Computed values

formula & space group & functional & remark & formation energy [eV/atom] \\
\hline
YFeSi & P4/nmm, tetragonal & r2SCAN meta-GGA & doubtful: it includes the strain energy of another functional's geometry & -0.5 \\
Si3C5 & P-43m, cubic & PET-OMat-S (machine-learned potential) & - & 0.2 \\
TaNbC2 & P-6m2, hexagonal & r2SCAN+SOC & doubtful: it includes the strain energy of another functional's geometry & -0.6 \\
Ba3HfTi2O9 & Cm, monoclinic & MACE-MPA-0 (machine-learned potential) & - & -3.3 \\
Fe2CoNi & P2/m, monoclinic & r2SCAN meta-GGA & doubtful: it includes the strain energy of another functional's geometry & -0.1 \\
In3AlO6 & R3, rhombohedral & MACE-MPA-0 (machine-learned potential) & - & -2.0 \\
In2SiGeO7 & Cm, monoclinic & r2SCAN meta-GGA & - & -2.2 \\
TaVS5 & Pm, monoclinic & DFT (PBEsol) & - & -0.5 \\
LaPb2NbO6 & Amm2, orthorhombic & DFT (PBE) & - & -2.3 \\
Ge2SnN4 & Pm & PET-OMat-S (machine-learned potential) & - & 0.1 \\
HfRu3AlN3 & P-6m2 & DFT (PBEsol) & - & -0.3 \\
Li2MgIn & Fm-3m, cubic & DFT (PBEsol) & - & -0.3 \\